Hf(NH)* → HfN* + H* on the Hf/N-terminated HfN(100) surface; r²SCAN+rVV10//rev-vdW-DF2 (remark: this method puts whole depositions too far uphill; the program warned about an electronic state); reaction energy with each species adsorbed separately: -0.17 eV
the gas-phase ion-pair formation e⁻ + MoO2Cl2(NHMe2) → MoOCl2(NHMe2)⁺ + O⁻ + e⁻; PBE0-D3(BJ)//ωB97X-D3(BJ) (remark: not checked against measurements); thermochemical reaction threshold ΔE(0 K): 11.19 eV
amorphous oxide of tin and zinc, metal atomic ratio 1:2; DFT-r2SCAN (remark: a learned potential made the glass; not checked against measurements); share of linked metal-oxygen polyhedra that share a corner: 80 %; share of linked metal-oxygen polyhedra that share an edge: 20 %; share of linked metal-oxygen polyhedra that share a face: 0 %
4H-SiC(0001), with one H on each top Si atom, after adsorbing 3.1 HF per nm², removal of one surface atom as SiF(g), A = 0.98 nm² per surface cell; HSE06//r²SCAN+rVV10 (remark: not checked against measurements; a rebuilt layer, which a real surface needn't reach; an upper bound; on the hexagonally stacked one of this polytype's two terraces); removal energy of the most easily removed site found, with surface species providing any ligands: 8.94 eV
amorphous indium gallium zinc oxide with an atomic ratio of In:Ga:Zn = 2:1:1, Zn atom (bonded to 4 O; 3.65 Å from the defect) at interstitial H (charge +1; as a hydroxyl; nearest metals Zn at 2.5 Å, In at 2.7 Å, In at 2.8 Å, In at 3.2 Å and In at 3.2 Å); DFT-r2SCAN (remark: such values missed their lab check; a learned potential made the glass; the sign means little, as η is near 1); electric quadrupole interaction constant C_Q(⁶⁷Zn): -25.8 MHz; electric field gradient asymmetry parameter: 0.91
monoclinic HfO2, Mn at the Hf position (Mn_Hf), total magnetic moment 4 μB for q = -1 and 5 μB for q = -2; HISS + one-dimensional multiphonon theory with HSE06 coupling (remark: such values missed their lab check badly, and real capture can be far faster); direct nonradiative multiphonon electron capture cross section at T = 300 K, initial charge state -1: 7.1e-22 cm²
reaction Ir(CH2CHCH2)3* + O* → Ir(CH2CHCH2)2(CH2CCH2)* + OH* on the Ir(211) surface; harmonic transition-state theory on optB88-vdW//rev-vdW-DF2 (remark: the same calculation in rev-vdW-DF2 missed its lab check on barriers; a much lower path may exist); log₁₀(k_1/s⁻¹), forward step, per site with θ = 1 for each adsorbed reactant, T = 200 °C: -12.7; log₁₀(k_1/s⁻¹), forward step, per site with θ = 1 for each adsorbed reactant, T = 300 °C: -8.2; log₁₀(k_1/s⁻¹), forward step, per site with θ = 1 for each adsorbed reactant, T = 400 °C: -5.0; log10 of the reverse rate constant in s⁻¹ at 300 °C, per site at unit coverages: -13.7
amorphous-phase InGaZnO4, O atom (bonded to 1 In, 1 Ga and 2 Zn; 3.07 Å from the defect) at an O vacancy (charge +2; the missing O was bonded to 1 In, 2 Ga and 1 Zn; nearest metals Ga at 2.3 Å, In at 2.4 Å, Ga at 2.5 Å, Ga at 2.8 Å and Zn at 2.9 Å); DFT-r2SCAN (remark: not checked against measurements; a learned potential made the glass; without the cell's charged background, about 0.2 eV higher per unit of positive charge; with the core hole its sign may differ); O 1s binding energy shift in the initial-state approximation, relative to the O mean in the pristine film: 0.81 eV; initial-state O 1s core-level shift (CLS) from the same atom's binding energy in the pristine structure: 0.22 eV
a-SiO2 slab with 4.1 surface OH per nm², reaction Mo(CO)6 → Mo(CO)5* + CO, slab cell with a surface area of 1.45 nm²; rev-vdW-DF2//r²SCAN+rVV10 (remark: not checked against measurements; one patch of a glass that a learned potential made; the slab has a lower form); reaction energy to the adsorbed products, relative to the separated reactants: 0.32 eV; reaction energy from the separated reactants to the separated products: 0.41 eV; energy cost of desorbing the volatile by-product: 0.09 eV
monoclinic Ga2O3, C–C defect pair (C_O–C_O), charge -2, on the O site with 3 Ga at 1.84 to 1.94 Å, atom: Ga with 1 C at 1.96 Å and 5 O at 1.99 to 2.28 Å, 2.0 Å from the defect; PBEsol ΔSCF on r²SCAN geometries (remark: such values missed their lab check, which had only other elements); Ga 2p BE shift referenced to the same crystallographic site in the pristine host: -1.21 eV; Ga 2p BE shift referenced to the mean over Ga sites in the pristine host: -1.28 eV
anatase TiO2 co-doped with 2 Y substituting for Ti and 2 interstitial Li per 8 formula units, most stable of the configurations tested, unstressed P-1 structure, axes as in ideal anatase with a ≤ b; DFT (LDA) (remark: not checked against measurements; the anatase cell is partly reconstructed); unit cell parameter a: 3.626 Å; unit cell parameter b: 3.798 Å; length of lattice vector c: 10.724 Å; V_cell/Z: 36.41 Å3; maximum angular distortion of the unit cell from 90°: 9.6 °
cubic InP [F-43m], interstitial Ni (Ni_i), uncharged defects, concentration 1×10^20 cm^-3; HSE06 (partly with r²SCAN force constants) + T-matrix and Boltzmann transport (remark: the same calculation in r2SCAN missed its lab check; rough, as an atom is too loosely held to be harmonic); lattice thermal conductivity κ_L at 200 K: 30.3 W/m-K; lattice thermal conductivity κ_L at 400 K: 17.3 W/m-K; lattice thermal conductivity κ_L at 600 K: 12.4 W/m-K
Mo2N [I41/amd], r2SCAN structure; r²SCAN + SOC (remark: the lattice has imaginary phonons at 295 K in one or more functionals); ρ₀λ product along a (constant mean free path approximation): 7.93 ×10⁻¹⁶ Ω m²; resistivity–mean free path product for transport along c, constant-λ approximation: 9.00 ×10⁻¹⁶ Ω m²; constant-mean-free-path ρλ (harmonic mean over the three principal axes): 8.26 ×10⁻¹⁶ Ω m²
the gas-phase reaction BH2(iBu) → BH3 + Me2C=CH2; transition-state theory on PBE0-D3(BJ)//ωB97M-V (remark: not checked against measurements; the saddle lies below the separated products); log10 k∞ (s⁻¹) at 200 °C: 2.4; log10 k∞ (s⁻¹) at 300 °C: 4.9; log10 k∞ (s⁻¹) at 400 °C: 6.7
clean TiN(100) surface, reaction C2H3O2* → C2H3O* + O* at a full inhibitor layer of acetic acid (bound by AcOH → C2H3O2* + ½ H2; 5.6 per nm²), slab cell with a surface area of 1.78 nm²; rev-vdW-DF2//r²SCAN+rVV10 (remark: r2SCAN+rVV10 missed its lab check on layers' densities and losses); activation energy barrier: 2.33 eV
Ru_2 cluster on the clean MgO(100) surface, no chemical reaction with the support; rev-vdW-DF2 (remark: the same calculation in r2SCAN+rVV10 missed its lab check); energy of the heaped or upright form less the flat-lying form: 0.63 eV
gas-phase dissociative electron attachment e⁻ + InMe(hfac) → In(hfac)⁻ + CH3, hfac: hexafluoroacetylacetonato; ωB97M-V//ωB97X-D3(BJ) (remark: not checked against measurements); thermochemical reaction threshold ΔE(0 K): -0.88 eV
a free-standing (001) film of 16 cation layers cut from rutile (P42/mnm) SnO2, bare; one-shot HSE06 on r²SCAN+rVV10 orbitals and geometries (remark: not checked against measurements); surface energy γ (mean of both faces): 2.05 J/m^2; energy relative to bulk rutile (P42/mnm): 360.8 meV per cation
MgCl⁺ formation from gas-phase MgClBr (e⁻ + MgClBr → MgCl⁺ + Br + 2e⁻); r²SCAN-D4//ωB97X-D3(BJ) (remark: not checked against measurements); thermochemical reaction threshold ΔE(0 K): 11.88 eV
TMA/Co(0001) (clean surface), coverage 1.19 per nm², reacted: split into AlCH3 (on Co) and 2 × CH3 (on Co), 2 Al-C bonds opened; vdW-DF2 (remark: the same calculation in r2SCAN+rVV10 missed its lab check); reactive adsorption energy (against half a free Al2Me6 molecule): -0.21 eV
neutral Be atom interacting with a neutral Pd atom in vacuum, state: lowest found, energy reference: free atoms; scalar-relativistic LDA (remark: not checked against measurements); interaction potential at an internuclear distance of 0.125 Å: 8468.8 eV; interaction potential at an internuclear distance of 0.15 Å: 6135.7 eV; interaction potential at an internuclear distance of 0.2 Å: 3617.7 eV; interaction potential at an internuclear distance of 0.25 Å: 2331.9 eV; interaction potential at an internuclear distance of 0.3 Å: 1549.9 eV; interaction potential at an internuclear distance of 0.35 Å: 1055.4 eV
S vacancy near the interface of amorphous Al2O3 on monolayer MoS2, 1.5 Å into the monolayer MoS2 from interface 1, total charge +1, reaction: H in the S vacancy → the vacancy + H on a nearby anion; HISS + transition-state theory with a kT/h prefactor (remark: one path at one site in one model; an end point may not be fully relaxed; the path dips below its end; not checked against measurements); common logarithm of the zero-point-corrected back-reaction rate in s⁻¹ at 125 °C: -20.8; common logarithm of the zero-point-corrected back-reaction rate in s⁻¹ at 400 °C: -6.8
a single Mo adatom on Si(100)-(2×1), with one Cl on each dimer atom; DFT-PBEsol (remark: the same calculation in r2SCAN+rVV10 missed its lab check on barriers; the adatom is metastable, as it's lower once it enters or rearranges the surface; it may sink or react before it hops; it lies within the top layers, so is no ordinary adatom; assumes that the spin changes freely along the path); ΔE_hop, easy direction: 1.682 eV; adatom migration barrier for hopping in the second most favourable direction: 1.749 eV
magnesium-doped ZnO, hexagonal BN-like polymorph with planarity enforced, 16.7% cation-site doping, fully relaxed, single Zn40Mg8O48 SQS; DFT-r2SCAN (remark: not checked against measurements); a lattice parameter: 3.433 Å; unit-cell dimension along the c axis: 4.410 Å
the reaction BH3* → BH2* + H* on Mo(110) precovered with 10.7 O per nm², 1.12 nm² cell; harmonic transition-state theory on rev-vdW-DF2 (remark: this method missed its lab check on clean surfaces' barriers; the layer rearranges into a higher form than its reference, and a lower one may exist; the layer rearranges into a lower form than its reference; the layer has a lower arrangement that the search missed; the barrier may be far too high, as the path may not begin at the reactant's lowest pose; the barrier may be too low, as DFT didn't follow the whole path); log10 of the reverse rate constant in s⁻¹ at 300 °C, per site at unit coverages: 3.2
reaction N2* → 2 N* on Si-terminated MnP-type RhSi(011) (axes b < a < c); harmonic transition-state theory on RPBE//rev-vdW-DF2 (remark: a much lower path may exist); log10 of the rate constant of the forward reaction in s⁻¹ at 200 °C: -28.0; log10 of the rate constant of the forward reaction in s⁻¹ at 300 °C: -21.5; log10 of the rate constant of the forward reaction in s⁻¹ at 400 °C: -17.0; log10 of the reverse rate constant in s⁻¹ at 300 °C, per site at unit coverages: -0.8; log10 of the reactive sticking coefficient at 300 °C: -35.2
H_i in a-In-Ga-Zn-O (In:Ga:Zn = 2:3:1), defect charge -1, H bridging Ga and In at 1.64 and 1.90 Å respectively, H to nearest O 2.61 Å; DFT-r2SCAN (remark: a learned potential made the glass; this method's wavenumbers just missed their lab check); frequency of the highest harmonic H mode: 1760 1/cm; Bader charge of the hydrogen atom: -0.46 e
first transition state in the aqueous cleavage of the Ga-O bond of Ga(OH)2(H2O)-OZn(OH)(H2O)2 (a cluster model of an oxide of In, Ga, Zn or Sn, such as IGZO or ITO) by HF, 3 further explicit waters, etchant at 1 mol/L, a path on which the metal first binds the new group; at this point: Ga-F forms; ωB97M-V/SMD//B3LYP-D4; bond order (Wiberg) of the Ga–O linkage to the departing fragment: 0.52; IAO charge on the central Ga atom: 1.31 e; leaving O atom charge (IAO): -0.97 e; Wiberg bond index of the forming Ga–F bond: 0.16
CuAu-I ordered InGaAs2 [P-4m2], Ga on As's site, an ordered alloy, in its lowest form at each charge; DD-r²SCAN (remark: not checked against measurements); lowest principal value of the elastic dipole tensor for q = -1, E_F = E_VBM (positive = expansive): -4.1 eV; elastic dipole tensor, middle principal component, q = -1, E_F at VBM, positive if the defect expands the lattice: 3.1 eV; maximum eigenvalue of the elastic dipole tensor P_ij for q = -1 and E_F = E_VBM (positive = expansive): 5.3 eV
gaseous Rh(PH3), name: (phosphine)rhodium; r²SCAN-D4//ωB97X-D3(BJ) (remark: not checked against measurements; a ground state's spin is unsure; more diffuse functions might bind the anion more); electron affinity (adiabatic): 0.51 eV; vertical detachment energy of the anion: 0.49 eV
gaseous WF4, name: tungsten tetrafluoride; ωB97M-V//ωB97X-D3(BJ) (remark: not checked against measurements); vertical IE: 10.10 eV; adiabatic ionisation energy: 9.06 eV; vertical EA: 1.40 eV; electron affinity (adiabatic): 2.03 eV
ferroelectric Pca2_1 Hf0.5Zr0.5O2(001) film sandwiched between W(110) electrodes under short-circuit conditions, 8 cation planes thick, ordered alloy, bcc W strained to fit the film, abrupt single-domain model, polarization counted from cubic fluorite, with Ta in place of all the outermost cations and 1/2 O added for each outermost cation at its top interface, polarized toward the top interface; TASK on r²SCAN+rVV10 geometries (remark: not checked against measurements); change in electron barrier height at the top interface relative to the stoichiometric interface: -0.75 eV